Task: estimate the ωB97M-V//ωB97X-D3(BJ) result for gaseous GaCl3(OH2) (name: aquatrichlorogallium).
Answer: Ga 4s component of the MO hosting the attached electron after dissociation of the anion 37 %, Cl 3p component of the MO hosting the attached electron after dissociation of the anion 35 %, Ga 4p component of the MO hosting the attached electron after dissociation of the anion 20 %, fraction of the fragmented anion's excess-electron orbital lying outside the occupied free-atom shells 7 % and root-mean-square radius of the orbital occupied by the excess electron in the dissociated anion 2.0 Å

Task: estimate the ωB97M-V//ωB97X-D3(BJ) result for gaseous GaCl2(NH3) (name: amminedichlorogallium).
Answer: Ga 4s component of the MO hosting the attached electron after dissociation of the anion 42 %, Cl 3p component of the MO hosting the attached electron after dissociation of the anion 40 %, Ga 4p component of the MO hosting the attached electron after dissociation of the anion 14 %, fraction of the fragmented anion's excess-electron orbital lying outside the occupied free-atom shells 4 % and root-mean-square radius of the orbital occupied by the excess electron in the dissociated anion 2.1 Å